With PBEsol, we obtain for CdBe$_{3}$Te$_{4}$ [I$\bar{4}$2m] a G$_{H}$ of 30.23 GPa, an aggregate Young's modulus Y (VRH) of 76.60 GPa, an elastic constant C$_{11}$ of 84.51 GPa, an elastic constant C$_{12}$ of 40.97 GPa, an elastic constant C$_{13}$ of 40.42 GPa and an elastic constant C$_{33}$ of 80.52 GPa. With PET-MAD-S 1.6+D3(BJ) (machine-learned potential), we obtain for ordered Cd$_{0.4}$Zn$_{0.6}$Se$_{0.2}$S$_{0.2}$Te$_{0.6}$ [Cm] a G$_{H}$ of 19.69 GPa, an aggregate Young's modulus Y (VRH) of 52.24 GPa, a maximum phonon frequency at Γ (simulation cell) of 303.3 cm^-1, a ΔH$_{mix}$ relative to Cd$_{2}$Zn$_{3}$S$_{2}$Te$_{3}$ (R3m) and Cd$_{2}$Zn$_{3}$Se$_{2}$Te$_{3}$ (R3m) of -0.356 meV per atom, a ν$_{H}$ of 0.326 and a polycrystalline P-wave velocity of 3.711 km/s. Calculations on Ti2VC [P63/mmc] with PET-OMat-S (machine-learned potential) yield a G$_{H}$ of 60.74 GPa, an aggregate Young's modulus Y (VRH) of 159.3 GPa, an elastic constant C$_{11}$ of 276.0 GPa, an elastic constant C$_{12}$ of 107.4 GPa, an elastic constant C$_{13}$ of 64.54 GPa and an elastic constant C$_{33}$ of 248.1 GPa. With PET-OMAD-S (machine-learned potential), we obtain for ZnGePAs [I2$_{1}$2$_{1}$2$_{1}$] a G$_{H}$ of 41.09 GPa, an aggregate Young's modulus Y (VRH) of 103.7 GPa, a ν$_{H}$ of 0.262, a polycrystalline P-wave velocity of 5.137 km/s, a transverse wave speed c$_{T}$ in a polycrystalline solid of 2.919 km/s and a Debye temperature from elastic wave velocities of 350.2 K. Calculations on Rh$_{2}$NiInC [P4/mmm] with PET-OMat-S (machine-learned potential) yield a G$_{H}$ of 57.24 GPa, an aggregate Young's modulus Y (VRH) of 156.7 GPa, an elastic constant C$_{11}$ of 321.2 GPa, an elastic constant C$_{12}$ of 153.3 GPa, an elastic constant C$_{13}$ of 147.4 GPa and an elastic constant C$_{33}$ of 259.9 GPa. Calculations on ordered CdTe$_{0.5}$S$_{0.25}$Se$_{0.25}$ [Cm] with PET-OMat-S (machine-learned potential) yield a G$_{H}$ of 14.38 GPa, an aggregate Young's modulus Y (VRH) of 38.54 GPa, a maximum phonon frequency at Γ (simulation cell) of 227.6 cm^-1, a ΔH$_{mix}$ relative to Cd$_{4}$S$_{3}$Se (Cm) and Cd$_{4}$Te$_{3}$Se (Cm) of 17.34 meV per atom, a ν$_{H}$ of 0.341 and a polycrystalline P-wave velocity of 3.351 km/s. Calculations on ordered Mg$_{0.25}$Zn$_{0.75}$InAsSe [R3m] with PET-OMat-S (machine-learned potential) yield a G$_{H}$ of 23.22 GPa, an aggregate Young's modulus Y (VRH) of 60.08 GPa, an elastic constant C$_{11}$ of 85.63 GPa, an elastic constant C$_{12}$ of 33.98 GPa, an elastic constant C$_{13}$ of 27.31 GPa and an elastic constant C$_{33}$ of 88.32 GPa. Calculations on Rh8CoNi [P2/m] with PET-OMat-S (machine-learned potential) yield a G$_{H}$ of 131.8 GPa, an aggregate Young's modulus Y (VRH) of 329.2 GPa, a maximum phonon frequency at Γ (simulation cell) of 253.4 cm^-1, a ΔH$_{mix}$ relative to Rh$_{4}$Co (R$\bar{3}$m) and Rh$_{4}$Ni (R$\bar{3}$m) of -0.151 meV per atom, a ν$_{H}$ of 0.249 and a polycrystalline P-wave velocity of 5.841 km/s. With GFN1-xTB (tight binding), we obtain for PbBi$_{2}$Te$_{2}$Se$_{2}$ [P2/m] a G$_{H}$ of 23.31 GPa, an aggregate Young's modulus Y (VRH) of 61.37 GPa, a maximum phonon frequency at Γ (simulation cell) of 205.4 cm^-1, a ΔH$_{mix}$ relative to PbBi$_{2}$Te$_{4}$ (R$\bar{3}$m) and PbBi$_{2}$Se$_{4}$ (R$\bar{3}$m) of 13.14 meV per atom and a ν$_{H}$ of 0.316. With PET-MAD-S 1.6 (machine-learned potential), we obtain for YAsS [Pnma] a G$_{H}$ of 55.43 GPa, an aggregate Young's modulus Y (VRH) of 136.7 GPa, a ν$_{H}$ of 0.233, a polycrystalline P-wave velocity of 5.532 km/s, a transverse wave speed c$_{T}$ in a polycrystalline solid of 3.266 km/s and a Debye temperature from elastic wave velocities of 391.3 K. Calculations on ScClI2 [C2/m] with PET-OMat-S+D3(BJ) (machine-learned potential) yield a G$_{H}$ of 6.50 GPa, an aggregate Young's modulus Y (VRH) of 16.66 GPa and a ν$_{H}$ of 0.282. Calculations on ReCr$_{5}$ [P$\bar{1}$] with PET-OMat-S (machine-learned potential) yield a G$_{H}$ of 119.9 GPa, an aggregate Young's modulus Y (VRH) of 307.5 GPa, a ν$_{H}$ of 0.283, a polycrystalline P-wave velocity of 6.259 km/s, a transverse wave speed c$_{T}$ in a polycrystalline solid of 3.445 km/s and a Debye temperature from elastic wave velocities of 496.2 K. With SevenNet-l3i5 (machine-learned potential), we obtain for Ta$_{2}$RuNi$_{5}$ [Cmmm] a G$_{H}$ of 63.99 GPa, an aggregate Young's modulus Y (VRH) of 175.1 GPa, a maximum phonon frequency at Γ (simulation cell) of 260.2 cm^-1, a ν$_{H}$ of 0.368, a polycrystalline P-wave velocity of 5.025 km/s and a transverse wave speed c$_{T}$ in a polycrystalline solid of 2.297 km/s. Calculations on InSn2Te4 [I-42d] with PET-OMat-S (machine-learned potential) yield a G$_{H}$ of 11.19 GPa, an aggregate Young's modulus Y (VRH) of 29.00 GPa, an elastic constant C$_{11}$ of 49.84 GPa, an elastic constant C$_{12}$ of 8.95 GPa, an elastic constant C$_{13}$ of 17.51 GPa and an elastic constant C$_{33}$ of 28.81 GPa. With PET-OMat-S (machine-learned potential), we obtain for ordered Cd$_{0.5}$Zn$_{0.5}$Te [I$\bar{4}$2d] a G$_{H}$ of 17.43 GPa, an aggregate Young's modulus Y (VRH) of 45.34 GPa, an elastic constant C$_{11}$ of 52.93 GPa, an elastic constant C$_{12}$ of 31.28 GPa, an elastic constant C$_{13}$ of 30.53 GPa and an elastic constant C$_{33}$ of 51.35 GPa. Calculations on IrFe$_{6}$Ru$_{2}$ [Immm] with PET-OMat-S (machine-learned potential) yield a G$_{H}$ of 113.9 GPa, an aggregate Young's modulus Y (VRH) of 270.3 GPa, a maximum phonon frequency at Γ (simulation cell) of 253.0 cm^-1, a ΔH$_{mix}$ relative to IrRu$_{8}$ (I4/mmm) and IrFe$_{8}$ (I4/mmm) of 29.40 meV per atom, a ν$_{H}$ of 0.187 and a polycrystalline P-wave velocity of 5.058 km/s. With SevenNet-l3i5 (machine-learned potential), we obtain for CsZn₂BO₃Cl₂ [R32] a G$_{H}$ of 11.12 GPa, an aggregate Young's modulus Y (VRH) of 28.81 GPa, an elastic constant C$_{11}$ of 74.86 GPa, an elastic constant C$_{12}$ of 30.32 GPa, an elastic constant C$_{13}$ of 12.67 GPa and an elastic constant C$_{33}$ of 16.39 GPa. With PET-MAD-S 1.6 (machine-learned potential), we obtain for CdZnSnPbAs$_{4}$ [I$\bar{4}$] a G$_{H}$ of 25.13 GPa, an aggregate Young's modulus Y (VRH) of 65.29 GPa, an elastic constant C$_{11}$ of 74.68 GPa, an elastic constant C$_{12}$ of 42.75 GPa, an elastic constant C$_{13}$ of 43.92 GPa and an elastic constant C$_{33}$ of 76.99 GPa. Calculations on Co$_{2}$PtNi$_{8}$ [C2/m] with EAM (force field) yield a G$_{H}$ of 76.30 GPa, an aggregate Young's modulus Y (VRH) of 201.8 GPa, a ν$_{H}$ of 0.323, a polycrystalline P-wave velocity of 5.231 km/s, a transverse wave speed c$_{T}$ in a polycrystalline solid of 2.678 km/s and a Debye temperature from elastic wave velocities of 400.3 K. With PET-OMAD-S (machine-learned potential), we obtain for Nb$_{6}$VPt [I4/mmm] a G$_{H}$ of 46.89 GPa, an aggregate Young's modulus Y (VRH) of 128.9 GPa, an elastic constant C$_{11}$ of 233.9 GPa, an elastic constant C$_{12}$ of 145.3 GPa, an elastic constant C$_{13}$ of 133.3 GPa and an elastic constant C$_{33}$ of 247.6 GPa. With MACE-MPA-0 (machine-learned potential), we obtain for titanium orthosilicate (TiSiO$_{4}$) [I4$_{1}$md] a G$_{H}$ of 140.8 GPa, an aggregate Young's modulus Y (VRH) of 354.3 GPa, a maximum phonon frequency at Γ (simulation cell) of 859.2 cm^-1, a ν$_{H}$ of 0.258, a polycrystalline P-wave velocity of 10.19 km/s and a transverse wave speed c$_{T}$ in a polycrystalline solid of 5.819 km/s. With PET-OMat-S (machine-learned potential), we obtain for Y3NiCu2Al3 [P-62m] a G$_{H}$ of 30.55 GPa, an aggregate Young's modulus Y (VRH) of 81.49 GPa, an elastic constant C$_{11}$ of 126.1 GPa, an elastic constant C$_{12}$ of 45.18 GPa, an elastic constant C$_{13}$ of 76.54 GPa and an elastic constant C$_{33}$ of 87.73 GPa. With SevenNet-l3i5 (machine-learned potential), we obtain for Ba$_{6}$Sr$_{2}$Pd [Fm$\bar{3}$m] a G$_{H}$ of 11.43 GPa, an aggregate Young's modulus Y (VRH) of 30.06 GPa, an elastic constant C$_{11}$ of 38.16 GPa, an elastic constant C$_{12}$ of 21.50 GPa, an elastic constant C$_{44}$ of 14.13 GPa and a ν$_{H}$ of 0.315. With PET-OMat-S (machine-learned potential), we obtain for Sc2V2AsP3O16 [Cm] a G$_{H}$ of 57.09 GPa, an aggregate Young's modulus Y (VRH) of 141.7 GPa, a maximum phonon frequency at Γ (simulation cell) of 1088 cm^-1, a ΔH$_{mix}$ relative to ScVP$_{2}$O$_{8}$ (C2/m) and ScVAs$_{2}$O$_{8}$ (C2/m) of 6.029 meV per atom, a ν$_{H}$ of 0.241 and a polycrystalline P-wave velocity of 6.855 km/s.